Relaxed structures from a DFT study of the ligand transfer Cl* + Ga(CH3)3 → CH3* + GaCl(CH3)2, which hands CH3 to a top Ni atom (originally bonded to 5 Cl) on NiCl2(10-14)

They can include metastable forms and reference structures, such as a clean host or a free molecule. Learned potentials proposed many of the starting structures, and made any amorphous part.

A slab (3 C, 48 Cl, 1 Ga, 9 H and 24 Ni atoms, net moment 48 μB), relaxed in r2SCAN+rVV10 with the first 18 atoms held:
85
Lattice="12.4831 0 0 -4.6805 11.5724 0 0 0 25" pbc="T T F"
Cl 9.55 1.821 6
Cl 6.689 3.749 6
Cl 3.828 5.678 6
Cl 0.968 7.607 6
Cl -1.893 9.536 6
Cl 7.73 11.464 6
Cl 4.924 1.132 6.312
Cl 2.064 3.06 6.312
Cl -0.797 4.989 6.312
Cl 8.825 6.918 6.312
Cl 5.965 8.847 6.312
Cl 3.104 10.775 6.312
Ni 7.295 1.563 6.384
Ni 4.435 3.492 6.384
Ni 1.574 5.42 6.384
Ni -1.287 7.349 6.384
Ni 8.336 9.278 6.384
Ni 5.475 11.207 6.384
Ni 4.867 1.047 8.716
Cl 7.224 1.459 8.703
Ni 2.006 2.975 8.717
Cl 4.365 3.386 8.702
Ni -0.861 4.899 8.722
Cl 1.5 5.312 8.7
Ni 8.764 6.826 8.727
Cl -1.361 7.24 8.702
Cl 3.553 8.362 8.748
Ni 5.906 8.755 8.719
Cl 8.264 9.168 8.702
Cl 0.694 10.289 8.749
Ni 3.045 10.69 8.715
Cl 5.403 11.099 8.7
Cl 2.517 0.646 8.752
Cl -0.344 2.572 8.753
Cl 9.27 4.499 8.77
Cl 6.419 6.426 8.766
Ni 2.477 0.58 11.14
Cl 4.822 0.975 11.105
Ni -0.381 2.506 11.142
Cl 1.964 2.906 11.108
Cl -0.898 4.831 11.111
Cl 4.004 5.964 11.148
Cl 8.724 6.769 11.122
Ni 3.507 8.294 11.136
Cl 5.856 8.698 11.105
Ni 0.648 10.221 11.136
Cl 2.996 10.621 11.105
Cl 0.127 0.162 11.156
Cl 9.755 2.088 11.18
Ni 9.223 4.432 11.166
Ni 6.37 6.364 11.164
Cl 1.144 7.884 11.159
Cl -1.708 9.81 11.165
Cl 6.876 4.049 11.263
Ni 0.057 0.048 13.469
Ni 9.711 1.989 13.518
Ni 3.922 5.848 13.457
Ni 1.074 7.774 13.475
Ni -1.776 9.704 13.482
Cl 2.423 0.487 13.557
Cl 7.377 1.649 13.625
Cl -0.415 2.406 13.563
Cl 9.222 4.333 13.553
Cl 6.275 6.338 13.558
Cl 3.433 8.212 13.55
Cl 0.591 10.138 13.555
Ni 6.82 3.976 13.721
Cl 4.502 3.656 13.787
Cl 5.599 11.345 13.799
Cl 1.669 5.588 13.858
Cl -1.178 7.519 13.874
Cl 8.456 9.439 13.871
H 9.965 2.492 15.689
H 7.59 5.134 15.738
Ga 7.35 2.312 16.004
H 5.888 4.65 16.034
H 4.956 1.47 16.079
C 6.928 4.329 16.054
H 9.504 0.948 16.435
C 9.261 2.009 16.386
H 6.075 0.173 16.531
C 5.857 1.236 16.647
H 7.169 4.218 17.125
H 9.504 2.46 17.352
H 5.658 1.432 17.703

A slab (3 C, 48 Cl, 1 Ga, 9 H and 24 Ni atoms, net moment 48 μB), relaxed in r2SCAN+rVV10 with the first 18 atoms held:
85
Lattice="12.4831 0 0 -4.6805 11.5724 0 0 0 25" pbc="T T F"
Cl 9.55 1.821 6
Cl 6.689 3.749 6
Cl 3.828 5.678 6
Cl 0.968 7.607 6
Cl -1.893 9.536 6
Cl 7.73 11.464 6
Cl 4.924 1.132 6.312
Cl 2.064 3.06 6.312
Cl -0.797 4.989 6.312
Cl 8.825 6.918 6.312
Cl 5.965 8.847 6.312
Cl 3.104 10.775 6.312
Ni 7.295 1.563 6.384
Ni 4.435 3.492 6.384
Ni 1.574 5.42 6.384
Ni -1.287 7.349 6.384
Ni 8.336 9.278 6.384
Ni 5.475 11.207 6.384
Ni 4.868 1.046 8.717
Cl 7.226 1.458 8.703
Ni 1.998 2.97 8.721
Cl 4.359 3.383 8.701
Ni -0.858 4.898 8.727
Cl 1.5 5.31 8.703
Cl 6.413 6.432 8.746
Ni 8.766 6.825 8.719
Cl -1.36 7.24 8.702
Cl 3.555 8.361 8.75
Ni 5.906 8.761 8.714
Cl 8.264 9.169 8.701
Ni 3.048 10.691 8.715
Cl 5.406 11.103 8.704
Cl 2.517 0.643 8.752
Cl -0.353 2.57 8.77
Cl 9.279 4.497 8.765
Cl 0.697 10.29 8.75
Ni 2.479 0.578 11.141
Cl 4.824 0.976 11.108
Cl 1.962 2.901 11.111
Cl 6.862 4.035 11.145
Cl -0.899 4.839 11.121
Ni 6.366 6.364 11.134
Cl 8.715 6.767 11.105
Ni 3.508 8.293 11.137
Cl 5.858 8.691 11.104
Ni 0.657 10.223 11.138
Cl 3 10.62 11.105
Cl 0.133 0.158 11.173
Ni -0.401 2.502 11.166
Ni 9.231 4.432 11.164
Cl 4.004 5.955 11.158
Cl 1.152 7.881 11.165
Cl -1.694 9.807 11.156
Cl 9.736 2.118 11.264
Ni 0.084 0.053 13.503
Ni 6.779 3.918 13.454
Ni 3.932 5.845 13.473
Cl 6.292 6.282 13.548
Ni 1.084 7.774 13.482
Ni -1.765 9.691 13.468
Cl 2.439 0.474 13.563
Cl -0.403 2.396 13.556
Cl 9.133 4.404 13.557
Cl 3.45 8.209 13.555
Cl 0.602 10.131 13.556
Cl 5.557 11.286 13.627
Ni 9.675 2.04 13.724
Cl 7.355 1.725 13.774
Cl 8.458 9.414 13.796
Cl 4.527 3.658 13.855
Cl 1.681 5.589 13.874
Cl -1.167 7.51 13.869
H 0.277 0.623 15.787
H 10.485 3.183 15.773
H 3.101 11.075 15.948
Ga 10.163 0.378 16.012
C 9.774 2.405 16.046
H 8.751 2.772 15.985
C 12.063 0.065 16.428
H 7.638 10.579 16.385
H 4.192 9.828 16.575
C 3.955 10.892 16.603
H 9.95 2.27 17.128
H 12.276 0.423 17.439
H 3.665 11.155 17.622

A slab (3 C, 48 Cl, 1 Ga, 9 H and 24 Ni atoms, net moment 48 μB), relaxed in r2SCAN+rVV10 with the first 18 atoms held:
85
Lattice="12.4831 0 0 -4.6805 11.5724 0 0 0 25" pbc="T T F"
Cl 9.55 1.821 6
Cl 6.689 3.749 6
Cl 3.828 5.678 6
Cl 0.968 7.607 6
Cl -1.893 9.536 6
Cl 7.73 11.464 6
Cl 4.924 1.132 6.312
Cl 2.064 3.06 6.312
Cl -0.797 4.989 6.312
Cl 8.825 6.918 6.312
Cl 5.965 8.847 6.312
Cl 3.104 10.775 6.312
Ni 7.295 1.563 6.384
Ni 4.435 3.492 6.384
Ni 1.574 5.42 6.384
Ni -1.287 7.349 6.384
Ni 8.336 9.278 6.384
Ni 5.475 11.207 6.384
Ni 4.86 1.044 8.719
Cl 7.225 1.454 8.702
Ni 2.001 2.969 8.721
Cl 4.363 3.382 8.701
Ni -0.86 4.899 8.722
Cl 1.5 5.305 8.702
Cl 6.415 6.438 8.748
Ni 8.767 6.831 8.719
Cl -1.356 7.238 8.701
Cl 3.552 8.366 8.749
Ni 5.907 8.764 8.718
Cl 8.268 9.173 8.701
Ni 3.045 10.69 8.718
Cl 5.407 11.102 8.703
Cl 2.504 0.647 8.756
Cl -0.356 2.568 8.763
Cl 9.275 4.501 8.759
Cl 0.69 10.292 8.751
Cl 4.815 0.977 11.107
Ni -0.397 2.507 11.146
Cl 1.954 2.907 11.115
Cl 6.868 4.032 11.147
Cl -0.905 4.833 11.116
Cl 4.012 5.959 11.147
Ni 6.37 6.371 11.136
Cl 8.719 6.766 11.108
Ni 3.509 8.297 11.137
Cl 5.86 8.696 11.107
Ni 0.647 10.222 11.139
Cl 2.997 10.62 11.108
Cl 0.114 0.179 11.22
Ni 2.465 0.578 11.152
Cl 9.738 2.102 11.218
Ni 9.226 4.434 11.152
Cl 1.147 7.884 11.151
Cl -1.711 9.811 11.157
Ni 6.779 3.912 13.46
Ni 3.93 5.844 13.462
Cl 6.299 6.273 13.547
Ni 1.076 7.766 13.466
Cl 3.443 8.199 13.548
Ni -1.779 9.69 13.474
Cl 0.587 10.124 13.55
Ni 0.06 0.064 13.577
Cl 2.433 0.483 13.555
Ni 9.646 2.004 13.577
Cl -0.435 2.454 13.594
Cl 9.146 4.361 13.556
Cl 7.356 1.718 13.781
Cl 4.524 3.657 13.847
Cl 1.676 5.574 13.816
Cl 8.455 9.417 13.831
Cl 5.576 11.353 13.768
Cl -1.175 7.501 13.861
H 9.395 1.649 15.748
H 7.619 11.467 15.779
H 1.353 0.736 16.166
H 9.44 3.374 16.222
H -0.138 4.906 16.321
C 0.294 0.657 16.413
Ga -0.628 2.4 16.392
C 9.882 2.393 16.394
H 1.369 4.007 16.558
C 0.314 4.052 16.828
H 0.227 0.228 17.419
H 9.573 2.073 17.397
H 0.246 4.231 17.905

A slab (1 C, 47 Cl, 3 H and 24 Ni atoms, net moment 47.3 μB), relaxed in r2SCAN+rVV10 with the first 18 atoms held:
75
Lattice="12.4831 0 0 -4.6805 11.5724 0 0 0 25" pbc="T T F"
Cl 9.55 1.821 6
Cl 6.689 3.749 6
Cl 3.828 5.678 6
Cl 0.968 7.607 6
Cl -1.893 9.536 6
Cl 7.73 11.464 6
Cl 4.924 1.132 6.312
Cl 2.064 3.06 6.312
Cl -0.797 4.989 6.312
Cl 8.825 6.918 6.312
Cl 5.965 8.847 6.312
Cl 3.104 10.775 6.312
Ni 7.295 1.563 6.384
Ni 4.435 3.492 6.384
Ni 1.574 5.42 6.384
Ni -1.287 7.349 6.384
Ni 8.336 9.278 6.384
Ni 5.475 11.207 6.384
Ni 4.87 1.05 8.715
Cl 7.226 1.461 8.7
Ni 1.999 2.973 8.723
Cl 4.36 3.388 8.7
Ni -0.863 4.892 8.735
Cl 1.497 5.311 8.705
Cl 6.413 6.433 8.745
Ni 8.764 6.816 8.722
Cl -1.365 7.232 8.705
Cl 3.551 8.364 8.75
Ni 5.906 8.764 8.709
Cl 8.268 9.164 8.701
Cl 0.696 10.291 8.747
Ni 3.048 10.695 8.712
Cl 5.406 11.104 8.699
Cl 2.525 0.647 8.75
Cl -0.349 2.571 8.777
Cl 9.276 4.486 8.767
Cl 0.146 0.161 11.146
Ni 2.484 0.579 11.139
Cl 4.832 0.98 11.11
Cl 1.97 2.907 11.114
Cl -0.92 4.823 11.141
Ni 6.367 6.392 11.138
Cl 8.713 6.741 11.116
Ni 3.512 8.31 11.136
Cl 5.858 8.716 11.087
Ni 0.653 10.219 11.13
Cl 2.997 10.634 11.102
Ni -0.39 2.497 11.183
Cl 6.838 4.027 11.153
Ni 9.211 4.389 11.163
Cl 4.015 5.971 11.187
Cl 1.157 7.881 11.161
Cl -1.696 9.806 11.156
Cl 9.744 2.079 11.262
Ni 6.746 4.201 13.448
Ni 0.081 0.024 13.455
Ni 3.947 5.924 13.507
Ni 1.086 7.783 13.48
Ni -1.759 9.692 13.472
Cl 0.604 10.143 13.549
Cl 2.444 0.474 13.553
Cl -0.353 2.391 13.589
Cl 9.022 4.263 13.575
Cl 6.286 6.473 13.568
Cl 3.435 8.257 13.552
Ni 9.824 1.946 13.737
Cl 5.638 11.259 13.7
Cl 4.623 3.734 13.943
Cl 1.712 5.605 13.889
Cl -1.156 7.505 13.863
Cl 8.484 9.415 13.856
H 8.339 1.736 15.702
C 9.413 1.949 15.651
H 9.63 2.932 16.067
H 9.97 1.165 16.16

A molecule (2 C, 1 Cl, 1 Ga and 6 H atoms), relaxed in r2SCAN+rVV10:
10
pbc="F F F"
Cl -0.917 0.399 -2.433
Ga -0.16 0.07 -0.429
C 0.073 -1.808 -0.008
H 0.756 -2.256 -0.731
H 0.461 -1.965 0.997
H -0.885 -2.32 -0.107
C 0.13 1.719 0.548
H 0.84 2.341 0.001
H -0.808 2.273 0.607
H 0.508 1.547 1.555

A slab (3 C, 48 Cl, 1 Ga, 9 H and 24 Ni atoms, net moment 48 μB), relaxed in r2SCAN+rVV10 with the first 18 atoms held:
85
Lattice="12.4831 0 0 -4.6805 11.5724 0 0 0 25" pbc="T T F"
Cl 9.55 1.821 6
Cl 6.689 3.749 6
Cl 3.828 5.678 6
Cl 0.968 7.607 6
Cl -1.893 9.536 6
Cl 7.73 11.464 6
Cl 4.924 1.132 6.312
Cl 2.064 3.06 6.312
Cl -0.797 4.989 6.312
Cl 8.825 6.918 6.312
Cl 5.965 8.847 6.312
Cl 3.104 10.775 6.312
Ni 7.295 1.563 6.384
Ni 4.435 3.492 6.384
Ni 1.574 5.42 6.384
Ni -1.287 7.349 6.384
Ni 8.336 9.278 6.384
Ni 5.475 11.207 6.384
Ni 4.868 1.047 8.717
Cl 7.224 1.459 8.703
Ni 2.007 2.975 8.717
Cl 4.366 3.386 8.702
Ni -0.862 4.898 8.721
Cl 1.5 5.312 8.7
Ni 8.764 6.825 8.728
Cl -1.362 7.239 8.702
Cl 3.554 8.361 8.746
Ni 5.906 8.754 8.718
Cl 8.263 9.167 8.702
Cl 0.694 10.29 8.75
Ni 3.045 10.69 8.714
Cl 5.403 11.099 8.701
Cl 2.518 0.645 8.752
Cl -0.343 2.571 8.753
Cl 9.27 4.497 8.77
Cl 6.419 6.423 8.766
Ni 2.477 0.579 11.14
Cl 4.821 0.976 11.107
Ni -0.381 2.508 11.142
Cl 1.966 2.906 11.109
Cl -0.896 4.83 11.11
Cl 4.001 5.963 11.148
Cl 8.725 6.766 11.123
Ni 3.506 8.294 11.135
Cl 5.855 8.696 11.104
Ni 0.648 10.221 11.137
Cl 2.996 10.619 11.104
Cl 0.126 0.166 11.156
Cl 9.755 2.091 11.179
Ni 9.222 4.432 11.166
Ni 6.37 6.362 11.163
Cl 1.144 7.883 11.159
Cl -1.708 9.809 11.165
Cl 6.873 4.046 11.267
Ni 0.055 0.047 13.469
Ni 9.707 1.986 13.516
Ni 3.921 5.85 13.457
Ni 1.072 7.775 13.474
Cl 3.433 8.212 13.55
Ni -1.776 9.703 13.482
Cl 2.421 0.486 13.557
Cl 7.374 1.646 13.626
Cl -0.418 2.405 13.564
Cl 9.221 4.331 13.554
Cl 6.273 6.337 13.558
Cl 0.59 10.138 13.556
Ni 6.819 3.974 13.719
Cl 4.5 3.658 13.786
Cl 5.598 11.344 13.797
Cl 1.669 5.589 13.857
Cl -1.178 7.518 13.876
Cl 8.455 9.437 13.869
H 9.952 2.489 15.704
H 7.586 5.134 15.734
Ga 7.338 2.31 16.006
C 6.923 4.329 16.05
H 5.885 4.652 16.034
H 4.941 1.479 16.063
H 9.487 0.939 16.434
C 9.247 2.001 16.395
H 6.048 0.181 16.542
C 5.834 1.246 16.643
H 7.168 4.217 17.12
H 9.489 2.441 17.367
H 5.623 1.455 17.694
